formula & space group & system & theory & remark & result \\
\hline
triclinic Hf$_{3}$ZrO & No. 1 & O-site C (next to 5 Hf and 1 Zr), 1 out of 6 & DFT (PBEsol) & - & N(E) within ~0.4 eV of E$_{F}$ 0.640 states/eV per atom \\
orthorhombic KPdH & No. 63 & (100)-oriented surface, t$_{film}$ = 10.9 Å & r2SCAN meta-GGA & - & electron affinity χ 2.12 eV \\
hexagonal LaNiGe & No. 194 & (11-20)-oriented surface, t$_{film}$ = 4.1 Å & HISS & - & N(E) within ~0.2 eV of E$_{F}$ 0.969 states/eV per atom \\
tetragonal SrAuZn$_{2}$Ga & No. 107 & neutral Zn vacancy, 25-atom supercell, elemental reference states & optB88-vdW & doubtful: it includes the strain energy of another functional's geometry & energy of formation 0.64 eV \\
monoclinic BaSr$_{4}$Ca$_{8}$ & No. 12 & (100)-oriented surface, t$_{film}$ = 18.9 Å & r2SCAN meta-GGA & - & N(E) within ~0.2 eV of E$_{F}$ 1.315 states/eV per atom \\
tetragonal TiVGe & No. 139 & - & HISS & - & N(E) within ~0.4 eV of E$_{F}$ 0.423 states/eV per atom \\
Rh4Cu & R-3m & (10-11) surface, 4.6 Å film & r2SCAN meta-GGA & - & surface energy per unit area 2.43 J/m^2 \\
Be2HgZn3Te6 & Cm & Cl substituting for Te (site 6 of 6), 1 in 18 & r²SCAN+SOC & doubtful: it includes the strain energy of another functional's geometry & energy of substitution 0.85 eV \\
triclinic AlGa$_{4}$N$_{3}$As$_{2}$ & No. 1 & - & DFT (PBEsol) & - & formation enthalpy -0.37 eV/atom \\
rhombohedral La$_{3}$P$_{2}$ & No. 166 & - & r2SCAN meta-GGA & - & cell length a 4.219 Å; unit-cell edge length c 31.76 Å; density 4.872 g cm⁻³; average nearest-neighbor distance ⟨d$_{NN}$⟩ 2.924 Å; shortest interatomic distance 2.898 Å \\
orthorhombic Cd$_{2}$ZnSeTe$_{2}$ & No. 36 & (100)-oriented surface, t$_{film}$ = 13.2 Å & HSE06 hybrid DFT & - & average nearest-neighbor distance ⟨d$_{NN}$⟩ 2.617 Å; slab thickness d between the centres of the outermost atoms 11.33 Å; shortest interatomic distance 2.514 Å \\
YAg2In & Fm-3m & (110) surface, 7.3 Å film & DFT-LDA & - & N(E) within ~0.2 eV of E$_{F}$ 0.650 states/eV per atom \\